DFT results

CsCrAs [P4/nmm] by r2SCAN => volume 39 Å³/atom
rubidium gold bromide RbAu2Br7 [C2] by r2SCAN+rVV10 => volume 33 Å³/atom
CsCu3OTe [P3m1] by r2SCAN => volume 27 Å³/atom
thulium cobalt nickel boride TmCoNi3B4 [C2], spin-paired calculation by PBE => volume 10 Å³/atom
intermetallic Ir2MnSn [Fm-3m] by r2SCAN => volume 16 Å³/atom
AgGeNaS3 [Cc] by HSEsol => volume 23 Å³/atom
CoFe2Se4 [C2/m], no spin by r2SCAN => volume 18 Å³/atom
NiCoFeO4 [P4122] by r2SCAN+U => volume 10 Å³/atom